First-principles data

Formula	Symmetry	System	experimental value	Functional	Remark	Result
SrSnP	-	(001) film, about 9 Å thick (on the ordered crystal's own axes), with In for the outermost Sn	-	DFT-PBEsol	-	ionization energy 4.66 eV
In2PAs	P213	(001) surface, 11.1 Å film	-	DFT-PBE	-	ionization energy 4.91 eV
WCrN₂(110) slab	I4mm	5.9 Å film	-	DFT-PBE	doubtful: the k-mesh, or the interpolation on it, may be too coarse	electronic density of states near the Fermi level (within about 0.2 eV) 0.431 states/eV per atom
Ag₃SnP₇(010) slab	P2₁/m	5.5 Å film	-	r2SCAN+D3(BJ)	doubtful: it includes the strain energy of another functional's geometry	surface energy γ 0.97 J/m²
Hf₂ZrC₃	C2/m	-	-	PET-OMat-S (machine-learned potential)	-	formation enthalpy -0.97 eV per atom
TiNiSi₂	-	film, in (100) orientation,, about 8 Å thick (on the ordered crystal's own axes), with Hf for the outermost Ti	-	DFT-PBE	-	electronic density of states near the Fermi level (within about 0.2 eV) 0.373 states/eV per atom
tetragonal sodium niobate	P4/mbm	-	NaNbO3 (Pbcm): bulk modulus 157.5 GPa (298 K)	MACE-MPA-0+D3(BJ) (machine-learned potential)	-	B0 138 GPa
IrCoSi₂	P2₁	-	-	DFT (r2SCAN)	-	V/N 12.0 Å^3/atom
CoAg	R-3m	-	-	DFT (r2SCAN)	-	magnetic moment per atom 0.94 μB per atom
Fe2NiAl3	P-3m1	-	-	DFT-PBEsol	-	B0 188 GPa
TlTaS₃(010) slab	Pnma	6.9 Å film	-	DFT-PBEsol	-	surface energy γ 0.28 J/m²
In₅Bi	R-3m	neutral antisite indium on the bismuth sublattice, 24-atom cell	-	vdW-DF-cx	-	electronic density of states near the Fermi level (within about 0.4 eV) 0.410 states/eV per atom
ordered Cd₀.₂₅Zn₀.₇₅O(11-20) slab	P3m1	5.0 Å film	-	DFT-PBE	-	surface energy γ 0.77 J/m²
Ti₅Nb	P6/mmm	hafnium-for-titanium substitution (14-fold site), 1 in 30	-	DFT (r2SCAN)	-	a-axis lattice constant 4.626 Å; c 5.641 Å; average nearest-neighbor distance at the 14-coordinate dopant site 3.029 Å; relative variation of the volume per atom 0.919 %
ordered Cd₀.₅Hg₀.₅S₀.₅Se₀.₅	P3m1	iodine-for-selenium substitution, 1 in 9	-	DFT-PBEsol	-	a-axis lattice constant 4.270 Å; c 6.951 Å; average nearest-neighbor distance at the 4-coordinate dopant site 2.998 Å; relative variation of the volume per atom 2.188 %
ordered Hf₀.₂₅Zr₀.₇₅O₂	Amm2	-	-	DFT (LDA)	-	calculated widest band gap in the vicinity of the Fermi level 4.059 eV; calculated energy separation between the highest filled and lowest empty states 4.059 eV
Mg₂Zn(001) slab	C2/m	14.2 Å film	-	DFT (LDA)	-	workfunction 3.08 eV
Al₃As₂Sb(100) slab	Imm2	8.3 Å film	-	rSCAN	doubtful: it includes the strain energy of another functional's geometry	surface energy γ 0.73 J/m²
NbWS₂Te₂	P3m1	neutral antisite tungsten on the niobium sublattice, 24-atom cell	-	PBE+D3(BJ)	doubtful	electronic density of states near the Fermi level (within about 0.4 eV) 0.356 states/eV per atom
NbSiC₂(11-20) slab	R3m	6.4 Å film	-	SevenNet-l3i5 (machine-learned potential)	-	surface energy γ 1.72 J/m²
dimanganese phosphide (Mn₂P)	P-62m	-	ordered moment 1.68 μB (hexagonal, for Mn, 4.2 K, Mn II site)	DFT-PBE	-	electronic density of states near the Fermi level (within about 0.4 eV) 0.866 states/eV per atom; spin polarisation near the Fermi level 27.36 %; highest spin moment of any atom 2.692 μB
MoSeTe	Pm	-	-	DFT (LDA)	-	calculated electronic band gap 0.00 eV
2H-WS2	P63/mmc	sheet, 3 layers	-	rev-vdW-DF2	-	cleaving energy 0.39 J/m²
ordered AlAs₀.₂Sb₀.₈(11-20) slab	R3m	8.6 Å film	-	DFT-PBEsol	-	ionization energy 4.97 eV